Al on Si's site next to Mg on Si's site in 4H-SiC (P63mc) (4H polytype, charge 0, spin 3/2, on the hexagonal site of Si and the quasi-cubic site of Si, about Cs symmetry, nucleus: Al with 4 C at 1.96 to 1.99 Å, part of the defect, 1.96 Å from the atom with the most spin) was studied in DD-PBE0 on HSE06 geometries (remark: the isotropic part lacks core polarization), where its isotropic ²⁷Al hyperfine coupling a equals -8.33 MHz and its axial ²⁷Al hyperfine coupling b (A∥ = a + 2b) equals 1.11 MHz.

Within r2SCAN with HSE06 band edges, substitutional arsenic on the oxygen site in B-niobia (site 8f, 2 × Nb, mean distance 1.94 Å, growth optimized for incorporation, Δμ(As) = 0 eV, Δμ(O) = -3.19 eV vs. elemental references) (remark: a lower state may be missing; an unsure finite-size correction; not checked against measurements) is found to have a formation energy with Fermi level at valence band top (charge +7) of -16.70 eV and a formation energy with Fermi level in mid gap of -2.48 eV.

The reaction SiH3CH3(g) → SiH2CH3* + H* (dissociative adsorption; SiH2CH3 goes to the Ge atom and H to the Sn atom) at the two atoms of one dimer (bare Ge and bare Sn) on Ge(001)-(2×1):H surface, apart from the reacting sites (2.56 nm² simulation cell) was studied in r2SCAN+rVV10, where its length of the new Si-Ge bond in the product equals 2.39 Å and its length of the new H-Sn bond in the product equals 1.72 Å.

Within rev-vdW-DF2, the band of the symmetric N-H stretch of NH2 bonded to Mo and N (one mode per cell) at the reacting site after the step N2H4 → NHNH2* + H* (N2H4 dissociates at a bond to H) on Mo(110) with a (2×1) half-layer of O in threefold hollows (slab model with a cell area of 1.1 nm²) (remark: the product may have lower forms) is found to have a mean length of the stretching bonds of 1.033 Å.

N-on-O substitutional defect near the amorphous SiO2/amorphous InGaZnO4 heterointerface (a-InGaZnO4 side, 0.8 Å from interface 1, local coordination 1 Ga + 1 In + 1 Si) was studied in HISS (remark: one site in one model; a metastable level in HSE06; the glass itself may hold the carrier; includes a wider rearrangement of the stack; not converged with the cell's size; the same calculation in HSE06 missed its lab check), where its transition level above valence band of amorphous InGaZnO4 (+3/+2) equals 2.95 eV and its transition level above valence band of amorphous InGaZnO4 (+2/+1) equals 2.58 eV.

Within GGA-PBEsol, the band of the Si-O stretch of O bonded to La and Si (the lower in wavenumber of 2 such; one mode per cell) at the reacting site after the step La-O-H* + Hf(NMe2)4 → La-O-Hf(NMe2)3* + HNMe2 (earlier: LaCp3 binds at O-H and loses Cp as CpH, then H2O replaces the grafted group's Cp with OH, releasing CpH (twice)) on (101) surface of α-cristobalite SiO2 with 4.9 Q³ silanols/nm² (slab model with a cell area of 1.6 nm²) (remark: not checked against measurements; another conformer than in r2SCAN+rVV10; other bonds also changed, which the equation doesn't show; the product may have lower forms) is found to have an infrared intensity (per cell, field normal to the surface) of 2.1 km/mol.

Within HSE, the hafnium-oxygen pair (Hf_Y–O_i) in cubic yttrium(III) oxide (charge 0, spin 1/2, on the Y site with 6 O at a mean 2.28 Å, about C1 symmetry, nucleus: Y with 6 O at 2.25 to 2.30 Å, 4.15 Å from the atom with the most spin) (remark: this charge is never the stable one; the isotropic part lacks core polarization) is found to have a principal ⁸⁹Y hyperfine value (smallest in size) of -2.49 MHz, a principal ⁸⁹Y hyperfine value (middle in size) of -2.55 MHz and a principal ⁸⁹Y hyperfine value (largest in size) of -7.07 MHz.

An O atom (bonded to 1 In and 2 Ga; 3.99 Å from the defect) at an O vacancy (charge +2; the missing O was bonded to 1 In and 2 Ga; nearest metals In at 1.9 Å, Ga at 2.0 Å, Ga at 2.6 Å, Ga at 2.7 Å and In at 3.3 Å) in amorphous InGaO_x (In/Ga = 1/5) was studied in r²SCAN (remark: such values missed their lab check; a learned potential made the glass; includes a lasting rearrangement of the glass), where its quadrupole coupling C_Q of ¹⁷O equals 6.06 MHz and its field-gradient asymmetry η equals 0.24.

Mn on Ga's site next to a vacancy of Ga in wurtzite GaN (P63mc) (charge +2, spin 5/2, about Cs symmetry, nucleus: Ga with 4 N at 1.93 to 1.94 Å, 4.53 Å from the atom with the most spin, mean of 2 alike) was studied in r2SCAN on HSE06 geometries (remark: a state with opposed spins is lower; the ground state is unsure; the isotropic part lacks core polarization; in a test radical the isotropic part was over 25% off the all-electron value), where its isotropic ⁶⁹Ga hyperfine coupling a equals -22.3 MHz and its axial ⁶⁹Ga hyperfine coupling b (A∥ = a + 2b) equals -0.19 MHz.

Within r²SCAN, a Zn atom (bonded to 5 O; 2.47 Å from the defect) at interstitial H (charge +1; as a hydroxyl; nearest metals Zn at 2.4 Å, Zn at 2.4 Å, Zn at 2.5 Å, Zn at 2.6 Å and In at 2.8 Å) in amorphous InZnO_x (In/Zn = 1/2) (remark: such values missed their lab check; a learned potential made the glass) is found to have a quadrupole coupling C_Q of ⁶⁷Zn of -8.6 MHz and a field-gradient asymmetry η of 0.56.

Within rev-vdW-DF2, COOH* on dmpd-precovered Ru(10-15) (1.2 dmpd/nm²) (1.69 nm² cell, dmpd: 2,4-dimethylpentadienyl) (remark: this method missed its lab check on clean surfaces; the clean surface's cell may differ in width) is found to have a change in adsorption energy from the clean surface (positive if weaker) of 0.05 eV.

Within r²SCAN, an O atom (of a hydroxyl; neighbours In at 2.08 Å (which has 5 O), Ga at 2.13 Å (5 O), In at 2.36 Å (6 O); H at 0.965 Å; 0.97 Å from the defect) at interstitial H (charge -1; as a hydroxyl; nearest metals Ga at 2.5 Å, Ga at 2.7 Å, In at 2.7 Å, In at 2.7 Å and Zn at 2.8 Å) in amorphous 1:4:1 indium-gallium-zinc oxide (remark: such values missed their lab check; a learned potential made the glass; metals trap two of the electrons, and in HSE06 such forms are almost never as stable as charge +1; includes a lasting rearrangement of the glass) is found to have a quadrupole coupling C_Q of ¹⁷O of -6.44 MHz and a field-gradient asymmetry η of 0.63.

Within r2SCAN molecular dynamics, the recoil ejection of Mg from the surface of clean MgO(100) surface (θ = 25° from the outward normal, φ random over open azimuths, Mg with 5 Mg-O surface bonds sitting 0.04 Å beneath the highest atom, ER = 16.2 eV, 1.41 nm² cell, T = 0 K, one trajectory) is found to have a gain in potential energy (at 49.93 fs) of 11.08 eV, a gain in potential energy (at 64.07 fs) of 12.01 eV, a gain in potential energy (at 80.22 fs) of 12.92 eV and a gain in potential energy (at 102.54 fs) of 12.93 eV.

Within B2GP-PLYP-D3(BJ)//ωB97X-D3(BJ), the gas-phase dissociative electron attachment e⁻ + SbCl3(NMe3) → SbCl2(NMe3)⁻ + Cl (remark: not checked against measurements) is found to have a thermochemical threshold energy at 0 K of 1.88 eV.

Within r2SCAN on HSE06 geometries, Tc on Ti's site in tetragonal SrTiO3 (I4/mcm) (charge +1, spin 1, about C1 symmetry, nucleus: O with 1 Ti at 1.90 Å, 1 Tc at 2.01 Å and 2 Sr at 2.71 to 2.75 Å, 2.01 Å from the atom with the most spin) (remark: some of the distortion may be the host's own) is found to have a quadrupole coupling eQVzz/h of ¹⁷O of -2.70 MHz and a net spin on the atom (in its Voronoi cell) of 0.072 electrons.

Rh(C2H4)2(O2C5H7) adsorbed on O-precovered Rh(111) at 10.2 O nm⁻² (1.57 nm² cell, acac: acetylacetonate) was studied in optB88-vdW//rev-vdW-DF2 (remark: the same calculation in rev-vdW-DF2 missed its lab check on clean surfaces; includes a transfer of charge that depends on the cell, and is probably overstated; it may split as it lands; it binds differently on the clean surface), where its change in adsorption energy from the clean surface (positive if weaker) equals 0.65 eV.

An In atom (bonded to 5 O at 2.07 to 2.23 Å) (the lower in coupling of 2 such) in amorphous InZnO_x (In/Zn = 2/1) (pristine, quenched model 5) was studied in r²SCAN (remark: such values missed their lab check, which had only other elements; a learned potential made the glass), where its quadrupole coupling C_Q of ¹¹⁵In equals -249 MHz and its field-gradient asymmetry η equals 0.62.

tungsten at the symmetric [1-10] tilt boundary Σ3 (112) of fcc iridium (taking the place of iridium atoms, 5.52 solute atoms per square nanometre) was studied in PBEsol + SOC + Landauer transport (remark: the same calculation in r2SCAN missed its lab check on pure metals' clean boundaries; the solute hardly binds there; the solute's site lies off the boundary plane; may not be converged), where its specific resistance added to the clean boundary's equals 0.238 fΩ m², its specific resistance equals 0.840 fΩ m², its mean electron reflection probability equals 61.5 % and its Landauer conductance per area equals 0.7325 ×10¹⁵ S/m².

Within PBE0-D3(BJ) on r2SCAN+rVV10 geometries, the reaction Ge-S + HBr → Ge-Br + H-S of one molecule with one Ge-S bond in amorphous GeS2 (at one 2.14 Å bond picked for a low product, with the attacked Ge bonded to 3 S, and the leaving S to 2 Ge at an angle of 104° to the bond) (remark: the same calculation in r2SCAN+rVV10 missed its lab check on reaction energies; a learned potential made the glass; the molecule splits at another bond first; the attacked bond doesn't fully break) is found to have a reaction energy (from the free gas and the empty glass, negative if favourable) of -1.17 eV.

An O atom (bonded to 2 In, 1 Ga and 1 Zn; 3.91 Å from the defect) at an O vacancy with one H 2.4 Å away (charge -1; as H on metal; the missing O was bonded to 1 In, 1 Ga and 2 Zn; the metals nearest to the vacant site are Zn at 1.5 Å, Zn at 1.6 Å, In at 2.0 Å, Ga at 3.0 Å and Ga at 3.6 Å) in amorphous 1:1:2 indium-gallium-zinc oxide was studied in LAK on r2SCAN geometries (remark: such values missed their lab check; a learned potential made the glass; it may ionize in a larger cell; metals trap two of the electrons, and in HSE06 such forms are almost never as stable as charge +1; includes a lasting rearrangement of the glass), where its quadrupole coupling C_Q of ¹⁷O equals 2.06 MHz.

Within optB88-vdW//rev-vdW-DF2, the reaction Co(iPr-amd)2(g) → Co(s) + HiPr-amd(g) + CH3CH(CH3)NCCH2(g) + CH3CN(g) + 1/2 C2H4(g) + H2(g) (HiPr-amd: N,N'-diisopropylacetamidine, iPr-amd: N,N'-diisopropylacetamidinate) (remark: this method missed its lab check, putting depositions too far uphill) is found to have an electronic reaction energy of 2.28 eV, a reaction free energy with each gas at 1 bar (200 °C) of -0.98 eV, a reaction free energy with each gas at 1 bar (300 °C) of -1.57 eV and a reaction free energy with each gas at 1 bar (400 °C) of -2.16 eV.

Within r²SCAN, an In atom (with a share of the trapped electrons; neighbours O at 2.16, 2.21 and 2.48 Å; nearest metal In at 2.97 Å; 3.63 Å from the defect) at an O vacancy holding one H (charge -1; as H on metal; the missing O was bonded to 1 In, 2 Ga and 1 Zn; nearest metals Ga at 1.8 Å, Ga at 2.2 Å, In at 2.5 Å, Ga at 3.0 Å and Zn at 3.2 Å) in amorphous 3:2:1 indium-gallium-zinc oxide (remark: such values missed their lab check, which had only other elements; a learned potential made the glass; it may ionize in a larger cell; metals trap two of the electrons, and in HSE06 such forms are almost never as stable as charge +1; includes a lasting rearrangement of the glass) is found to have a quadrupole coupling C_Q of ¹¹⁵In of 331 MHz and a field-gradient asymmetry η of 0.60.

a bilayer of GaSe-type GaInS2 (S-In-Ga-S from the bottom) on SnS2 in AbC AccA stacking (stacking written from the bottom layer up, anion sites capitalized, lattice mismatch fully accommodated by strain) was studied in optB86b-vdW (remark: not checked against measurements), where its valence band maximum relative to the vacuum above equals -6.224 eV and its conduction band minimum relative to the vacuum above equals -5.019 eV.

an N dangling bond (backed by two Si and one Ga) with O in place of the N near the interface of Si3N4 on the polar faces of Al0.25Ga0.75N (1.3 Å into the amorphous Si3N4 from interface 1, the metal face, (0001), of Al0.25Ga0.75N against Si3N4) was studied in HSE (remark: one site in one model), where its net spin moment (charge state 0) equals 0.00 μB, its length of the O atom's shortest bond, to Si (charge state 0) equals 1.674 Å and its intrinsic atomic orbital (IAO) charge of the O atom (charge state 0) equals -0.84 e.

Within r2SCAN + harmonic transition-state theory, a regular N atom near the interface of Si3N4 on Si(001) (2.0 Å into the amorphous Si3N4 from interface 2, total charge +1, reaction: H in a bond of the channel → H on the interface's N) (remark: one path at one site in one model; only H's modes are counted; no tunnelling; not checked against measurements) is found to have a kinetic isotope effect on the forward rate, hydrogen over deuterium (at 125 °C) of 1.8, a kinetic isotope effect on the forward rate, hydrogen over deuterium (at 400 °C) of 1.6, a kinetic isotope effect on the reverse rate, hydrogen over deuterium (at 125 °C) of 3.9 and a kinetic isotope effect on the reverse rate, hydrogen over deuterium (at 400 °C) of 2.3.

An O atom (neighbours In at 2.04 Å (which has 5 O), In at 2.12 Å (5 O), In at 2.27 Å (6 O); 3.03 Å from the defect) at an O vacancy (charge +2; the missing O was bonded to 4 In; nearest metals In at 2.6 Å, In at 2.7 Å, In at 2.7 Å, In at 2.8 Å and Zn at 3.4 Å) in amorphous InZnO_x (In/Zn = 1/1) (1 eV smearing, energy calibration from the experimental ZnO peak position) was studied in r2SCAN with half a core hole (remark: not checked against measurements; a learned potential made the glass; includes a lasting rearrangement of the glass), where its peak cross-section of the O K-edge absorption (1st of 3 peaks) equals 1.08 Mb, its peak cross-section of the O K-edge absorption (2nd of 3 peaks) equals 0.75 Mb and its peak cross-section of the O K-edge absorption (3rd of 3 peaks) equals 0.79 Mb.

the gas-phase ligand exchange Rh(hfac)(CO)2 + SiH2Cl2 → RhCl(CO)2 + SiH2ClOC(CF3)(CHC(CF3)(O)) (hfac: hexafluoroacetylacetonate) was studied in transition-state theory with Eckart tunneling on PBE0-D3(BJ)//ωB97X-D3(BJ) (remark: not checked against measurements; a lower saddle may exist), where its log10 of the rate constant in cm³ molecule⁻¹ s⁻¹ (100 °C, high-pressure limit) equals -28.6, its log10 of the rate constant in cm³ molecule⁻¹ s⁻¹ (200 °C, high-pressure limit) equals -25.8, its log10 of the rate constant in cm³ molecule⁻¹ s⁻¹ (300 °C, high-pressure limit) equals -24.0 and its log10 of the rate constant in cm³ molecule⁻¹ s⁻¹ (400 °C, high-pressure limit) equals -22.7.

A Cl atom (bonded to Al, and to 2 Hf of the surface; Cl-Al 2.39 Å, Cl-surface Hf 2.53 to 2.80 Å) of intact adsorbed AlCl3 on bare monoclinic HfO2(001) (coverage 0.95 per nm²) was studied in r2SCAN on r2SCAN+rVV10 geometries (remark: the surface is metastable, as it has a lower form; at best metastable, as a reacted form is lower), where its Bader charge of Cl (ground state) equals -0.72 e, its Bader charge of Cl (with the core hole, counting its charge) equals -0.02 e and its adsorbate's gain of Bader electrons with the core hole (which overstates the charge transfer) equals 0.25.

Within transition-state theory on r2SCAN+rVV10 with PBEsol's prefactor, a single Hf atom adsorbed on W(211) (remark: this method missed its lab check on barriers; the program warned about an electronic state; the slab's magnetism may be an artefact) is found to have a rate per path of hopping in the easiest direction (25 °C) of 110 s⁻¹, a rate per path of hopping in the easiest direction (100 °C) of 12000 s⁻¹, a rate per path of hopping in the easiest direction (250 °C) of 2.7e+06 s⁻¹ and a rate per path of hopping in the easiest direction (400 °C) of 5.5e+07 s⁻¹.

An ordered monolayer of the phosphonic acid C10H6F17O3P (R-PO(OH)2 → RPO3H* + H*, R = 1H,1H,2H,2H-perfluorodecyl, H* on a surface anion) on bare La2O3(0001) in its hexagonal polymorph (2.49 molecules per square nanometre, with 1 in the computational cell) was studied in rev-vdW-DF2 (remark: this kind of calculation missed its lab check; such tilts were far too large; protons moved, so the layer isn't quite the equation's product; includes a rearrangement of the surface), where its tilt of the tails from the surface normal equals 52 degrees.

AlP (F-43m) with Mg on 1.56% of the Al sites (3.8×10²⁰ cm⁻³) (periodic array of neutral dopants, at the undoped r2SCAN lattice, site symmetry -43m) was studied in r²SCAN (remark: not checked against measurements), where its mean nearest-neighbor distance of Mg equals 2.487 Å, its displacement of Mg from the lattice site equals 0.00 Å and its mean nearest-neighbor distance of the replaced atom in the undoped host equals 2.372 Å.

Within PBEsol on HSE06 geometries, the calcium-fluorine pair (Ca_Ga–F_O) in β-gallia (#12) (charge +1, spin 1/2, on the O site with 3 Ga at a mean 1.91 Å and the Ga site with 6 O at a mean 2.00 Å, about C1 symmetry, nucleus: F with 2 Ga at 1.90 to 2.18 Å and 1 Ca at 2.24 Å, part of the defect, 3.58 Å from the atom with the most spin) (remark: in a test radical the isotropic part was over 25% off the all-electron value) is found to have an isotropic ¹⁹F hyperfine coupling a of -0.39 MHz and an axial ¹⁹F hyperfine coupling b (A∥ = a + 2b) of 0.68 MHz.